First-principles data

Task: estimate the PBE result for tetragonal HfZrO4 (P-4m2) (under an applied pressure of 2 GPa).
Answer: volume 11.3 Å³/atom

Task: estimate the PET-MAD-S 1.6 (machine-learned potential) result for Sn3CSi (R3m).
Answer: volume 23.3 Å³/atom

Task: estimate the rVV10 result for monoclinic Sn4Ge2Se3Te3 (P2/m) (under an applied pressure of 4 GPa).
Answer: volume 27.5 Å³/atom

Task: estimate the MACE-MPA-0 (machine-learned potential) result for trigonal Ga3AlAsSb3 (P3m1) (+1% equibiaxial strain in (10-10)).
Answer: volume 28.7 Å³/atom